First-principles data

loss of one H atom from adsorbed CH<sub>2</sub>C(C)CH<sub>2</sub> to the Mo(111) surface, leaving CH<sub>2</sub>C(C)CH* and H* | harmonic transition-state theory on r2SCAN+rVV10//rev-vdW-DF2 (remark: the same calculation in rev-vdW-DF2 missed its lab check on barriers) | log10(k<sub>1</sub>/s⁻¹), forward step, T = 200 °C: 8.7 | log10(k<sub>1</sub>/s⁻¹), forward step, T = 300 °C: 9.5 | log10(k<sub>1</sub>/s⁻¹), forward step, T = 400 °C: 10.1 | log10 of the site-normalized backward rate constant in s⁻¹ at unit coverages, 300 °C: 3.5
surface reaction CH<sub>2</sub>C(O)CHC(CH<sub>2</sub>)O(ads) + O(ads) → CH<sub>2</sub>C(O)CHC(CH)O(ads) + OH(ads) on Rh(211) | harmonic transition-state theory on r2SCAN+rVV10//rev-vdW-DF2 (remark: the same calculation in rev-vdW-DF2 missed its lab check on barriers; the slab's lower magnetic state isn't used) | log10(k<sub>f</sub>/s⁻¹) at 200 °C, per site at unit coverages: -1.5 | log10(k<sub>f</sub>/s⁻¹) at 300 °C, per site at unit coverages: 1.0 | log10(k<sub>f</sub>/s⁻¹) at 400 °C, per site at unit coverages: 2.7 | log10 of the site-normalized backward rate constant in s⁻¹ at unit coverages, 300 °C: -1.9
reaction HI* → H* + I* on Al-terminated θ-CuAl2(001) precovered with 13.7 O per nm², 1.46 nm² surface supercell | harmonic transition-state theory on rev-vdW-DF2 (remark: this method missed its lab check on clean surfaces' barriers; the surface itself rearranges; the layer rearranges into a lower form than its reference; an adsorbed state may be short-lived; the layer has a lower arrangement that the search missed; the barrier may be far too high, as the path may not begin at the reactant's lowest pose; the saddle has no imaginary mode on a rigid slab; counts from the reactant's rearranged layer; the top may be too high, as its layer is in a higher form than the reactant's; may include a further rebuilding of the surface; the saddle is mainly another motion than the bond's breaking) | log10(k<sub>1</sub>/s⁻¹), forward step, T = 200 °C: 2.2 | log10(k<sub>1</sub>/s⁻¹), forward step, T = 300 °C: 3.9 | log10(k<sub>1</sub>/s⁻¹), forward step, T = 400 °C: 5.1
the reaction Ru(cod)(CO)2* → Ru(CO)2* + cod* on Ru(0001), cod: 1,5-cyclooctadiene | harmonic transition-state theory on optB88-vdW//rev-vdW-DF2 (remark: the same calculation in rev-vdW-DF2 missed its lab check on barriers; a much lower path may exist; DFT didn't follow the whole path; the saddle is mainly another motion than the bond's breaking) | log10(k<sub>1</sub>/s⁻¹), forward step, T = 200 °C: -4.2 | log10(k<sub>1</sub>/s⁻¹), forward step, T = 300 °C: -0.9 | log10(k<sub>1</sub>/s⁻¹), forward step, T = 400 °C: 1.4 | log10 of the site-normalized backward rate constant in s⁻¹ at unit coverages, 300 °C: 0.1
the reaction SiH3CH3* → CH3* + SiH3* on Ru/Si-terminated CsCl-type RuSi(110) | harmonic transition-state theory on rev-vdW-DF2 (remark: this method missed its lab check on barriers; it probably has a faster way to split) | log10(k<sub>1</sub>/s⁻¹), forward step, T = 200 °C: -1.9 | log10(k<sub>1</sub>/s⁻¹), forward step, T = 300 °C: 0.6 | log10(k<sub>1</sub>/s⁻¹), forward step, T = 400 °C: 2.4 | log10 of the site-normalized backward rate constant in s⁻¹ at unit coverages, 300 °C: 6.1 | log10 of the reactive sticking probability at 300 °C: -1.5
MoO<sub>2</sub>(NH<sub>3</sub>)Cl<sub>2</sub>* → MoO<sub>2</sub>Cl<sub>2</sub>* + NH<sub>3</sub>* on the Mo/N-terminated β-Mo<sub>2</sub>N(001) surface | harmonic transition-state theory on r2SCAN+rVV10//rev-vdW-DF2 (remark: the same calculation in rev-vdW-DF2 missed its lab check on barriers) | log10(k<sub>1</sub>/s⁻¹), forward step, T = 200 °C: 3.8 | log10(k<sub>1</sub>/s⁻¹), forward step, T = 300 °C: 5.6 | log10(k<sub>1</sub>/s⁻¹), forward step, T = 400 °C: 6.8
NH<sub>2</sub>NH(ads) → NHNH(ads) + H(ads) on Ir(111) at a F precoverage of 13.6 nm⁻², 1.03 nm² surface supercell | harmonic transition-state theory on optB88-vdW//rev-vdW-DF2 (remark: the same calculation in rev-vdW-DF2 missed its lab check on clean surfaces' barriers; the barrier may be too high, as the path starts above the reactants' lowest state) | log10(k<sub>1</sub>/s⁻¹), forward step, T = 200 °C: 1.2 | log10(k<sub>1</sub>/s⁻¹), forward step, T = 300 °C: 3.4 | log10(k<sub>1</sub>/s⁻¹), forward step, T = 400 °C: 4.9 | log10 of the site-normalized backward rate constant in s⁻¹ at unit coverages, 300 °C: 5.8
elementary step *Al(CH<sub>3</sub>)<sub>2</sub> + *WCl<sub>5</sub> → *Al(CH<sub>3</sub>)<sub>2</sub>Cl + *WCl<sub>4</sub> on the W(110) surface | harmonic transition-state theory on optB88-vdW//rev-vdW-DF2 (remark: the same calculation in rev-vdW-DF2 missed its lab check on barriers; close to its periodic image, so may depend on the cell's size; only an estimate, as no saddle converged; further bonds break past the saddle) | log10(k<sub>f</sub>/s⁻¹) at 200 °C, per site at unit coverages: 11.2 | log10(k<sub>f</sub>/s⁻¹) at 300 °C, per site at unit coverages: 11.4 | log10(k<sub>f</sub>/s⁻¹) at 400 °C, per site at unit coverages: 11.5 | log10 of the site-normalized backward rate constant in s⁻¹ at unit coverages, 300 °C: 6.7
reaction Mo((CH3)3CN)(N(CH3)2)2* → Mo(N(CH3)2)2* + (CH3)3CN* on Si-terminated hexagonal MoSi2(10-11) | harmonic transition-state theory on r2SCAN+rVV10//rev-vdW-DF2 (remark: the same calculation in rev-vdW-DF2 missed its lab check on barriers; the saddle has no imaginary mode on a rigid slab) | log10(k<sub>1</sub>/s⁻¹), forward step, T = 200 °C: 7.6 | log10(k<sub>1</sub>/s⁻¹), forward step, T = 300 °C: 8.5 | log10(k<sub>1</sub>/s⁻¹), forward step, T = 400 °C: 9.1 | log10 of the site-normalized backward rate constant in s⁻¹ at unit coverages, 300 °C: 1.9
Cl loss from SiCl<sub>3</sub>CH<sub>3</sub>* to give SiCl<sub>2</sub>CH<sub>3</sub>* and Cl* on the Si-terminated (210) facet of HfSi (axis convention b < c < a) | harmonic transition-state theory on RPBE//rev-vdW-DF2 (remark: the reactant is unbound in this method, so this means little) | log10(k<sub>1</sub>/s⁻¹), forward step, T = 200 °C: 7.7 | log10(k<sub>1</sub>/s⁻¹), forward step, T = 300 °C: 8.5 | log10(k<sub>1</sub>/s⁻¹), forward step, T = 400 °C: 9.1
decomposition CH<sub>3</sub>CHCH<sub>3</sub>* → CH<sub>3</sub>CHCH<sub>2</sub>* + H* over Al-terminated γ-TiAl(110) | harmonic transition-state theory on rev-vdW-DF2 (remark: this method missed its lab check on barriers) | log10(k<sub>1</sub>/s⁻¹), forward step, T = 200 °C: 3.9 | log10(k<sub>1</sub>/s⁻¹), forward step, T = 300 °C: 5.5 | log10(k<sub>1</sub>/s⁻¹), forward step, T = 400 °C: 6.6 | log10 of the site-normalized backward rate constant in s⁻¹ at unit coverages, 300 °C: 3.8
the reaction TiI4* + AlCl3* → AlCl3I* + TiI3* on Al-terminated Al3Ti(110) | harmonic transition-state theory on RPBE//rev-vdW-DF2 (remark: the program warned about an electronic state; only an estimate, as no saddle converged) | log10(k<sub>f</sub>/s⁻¹) at 200 °C, per site at unit coverages: -4.1 | log10(k<sub>f</sub>/s⁻¹) at 300 °C, per site at unit coverages: -1.1 | log10(k<sub>f</sub>/s⁻¹) at 400 °C, per site at unit coverages: 1.0 | log10 of the site-normalized backward rate constant in s⁻¹ at unit coverages, 300 °C: 2.4
reaction Co(tmeda)Cl2* → Co(CH3N(CH3)CH2CHN(CH3)CH3)Cl2* + H* on Al/Co-terminated CoAl(110), tmeda: tetramethylethylenediamine | harmonic transition-state theory on optB88-vdW//rev-vdW-DF2 (remark: the same calculation in rev-vdW-DF2 missed its lab check on barriers) | log10(k<sub>1</sub>/s⁻¹), forward step, T = 200 °C: -6.3 | log10(k<sub>1</sub>/s⁻¹), forward step, T = 300 °C: -3.2 | log10(k<sub>1</sub>/s⁻¹), forward step, T = 400 °C: -1.0 | log10 of the site-normalized backward rate constant in s⁻¹ at unit coverages, 300 °C: -8.7 | log10 of the reactive sticking probability at 300 °C: -4.7
dissociation of adsorbed SiH<sub>3</sub>CH<sub>3</sub> into SiH<sub>2</sub>CH<sub>3</sub>* and H* on Si-terminated C54 TiSi<sub>2</sub>(111) | harmonic transition-state theory on r2SCAN+rVV10//rev-vdW-DF2 (remark: the same calculation in rev-vdW-DF2 missed its lab check on barriers; only an estimate, as no saddle converged) | log10(k<sub>1</sub>/s⁻¹), forward step, T = 200 °C: 12.1 | log10(k<sub>1</sub>/s⁻¹), forward step, T = 300 °C: 12.0 | log10(k<sub>1</sub>/s⁻¹), forward step, T = 400 °C: 12.0 | log10 of the site-normalized backward rate constant in s⁻¹ at unit coverages, 300 °C: 8.9 | log10 of the reactive sticking probability at 300 °C: -0.3
PO* dissociation to O* and P* on the Co(0001) surface | harmonic transition-state theory on r2SCAN+rVV10//rev-vdW-DF2 (remark: the same calculation in rev-vdW-DF2 missed its lab check on barriers) | log10(k<sub>1</sub>/s⁻¹), forward step, T = 200 °C: 8.0 | log10(k<sub>1</sub>/s⁻¹), forward step, T = 300 °C: 8.8 | log10(k<sub>1</sub>/s⁻¹), forward step, T = 400 °C: 9.3 | log10 of the site-normalized backward rate constant in s⁻¹ at unit coverages, 300 °C: 6.1
the reaction CH3CH(CH3)NC(CH3)NC(CH2)CH3* → CH3CH(CH2)NC(CH3)NC(CH2)CH3* + H* on Cu(111) | harmonic transition-state theory on optB88-vdW//rev-vdW-DF2 (remark: the same calculation in rev-vdW-DF2 missed its lab check on barriers) | log10(k<sub>1</sub>/s⁻¹), forward step, T = 200 °C: -1.1 | log10(k<sub>1</sub>/s⁻¹), forward step, T = 300 °C: 1.2 | log10(k<sub>1</sub>/s⁻¹), forward step, T = 400 °C: 2.9 | log10 of the site-normalized backward rate constant in s⁻¹ at unit coverages, 300 °C: 7.1